Computed values

Ti2Nb2VN5 [R3m], +1% biaxial strain in the (0001) plane | PBEsol | DOS near EF (about ±0.2 eV): 0.475 states/eV per atom